First-principles data

We ran MACE-MPA-0 (machine-learned potential) on BaPbZr2O6 (I-42m) and found that its formation energy is -2.98 eV per atom.
We ran optB86b-vdW on Fe3CoPd3Ni5 (Pmm2) and found that its formation energy is -0.03 eV per atom.
We ran r2SCAN on C11b molybdenum disilicide and found that its formation energy is -0.47 eV per atom. As measured, it has a formation enthalpy of -134 kJ/mol, or -0.463 eV/atom (298 K).
We ran MACE-MPA-0 (machine-learned potential) on TaAsO (P21/c) and found that its formation energy is -1.35 eV per atom.
When HfSi3C4 (P-4m2) is calculated with PBE (remark: doubtful: it includes the strain energy of another functional's geometry), the formation energy is -0.10 eV per atom.
When Sn2GeSeTe2 (P-3m1) is calculated with PBE, the formation energy is -0.26 eV per atom.
When Co3LaB (Pm-3m) is calculated with MACE-MPA-0 (machine-learned potential), the formation energy is -0.18 eV per atom.
When CuScSe2 (I41/amd) is calculated with PET-MAD-S 1.6 (machine-learned potential), the formation energy is -1.16 eV per atom.
We ran MACE-MPA-0 (machine-learned potential) on ordered Hg0.5Zn0.5O (P3m1) and found that its formation energy is -0.89 eV per atom.
We ran PBEsol on LiLaW2Se8 (I-4) and found that its formation energy is -0.53 eV per atom.
We ran r2SCAN+rVV10 on Sn3Zr2TiO9 (Amm2) (remark: doubtful: it includes the strain energy of another functional's geometry) and found that its formation energy is -2.62 eV per atom.
We ran SCAN on Sc4O3S3 (P2/m) (remark: doubtful: it includes the strain energy of another functional's geometry) and found that its formation energy is -2.71 eV per atom.